{"compound": "Ag at the (10-12)[1-210] symmetric tilt grain boundary in hcp Ru", "system": "substituting for Ru 3.4 Å from the boundary plane, one solute atom per 0.69 nm²", "method": "DFT (r2SCAN)", "remark": "this method missed its lab check", "impurity segregation energy with respect to the substitutional position in bulk Ru (negative = attractive) [eV]": -0.25}